| Formula | Case | Theory | Remark | ΔγGB (specific resistance change from the clean GB) [fΩ m²] | RA [fΩ m²] | Mean probability of electron backscattering at the interface [%] | Conductance per area from the Landauer formula [×10¹⁵ S/m²] |
|---|---|---|---|---|---|---|---|
| tin on the Ru sublattice at the Σ3 (111)[1-10] symmetric tilt grain boundary in RuAl with the CsCl structure | areal solute density 1.62 atoms/nm² | r²SCAN + Landauer transport | this method missed its lab check on pure metals' clean boundaries; the solute hardly binds there; the solute's site lies off the boundary plane; may not be converged | 0.23 | 1.74 | 70.7 | 0.4069 |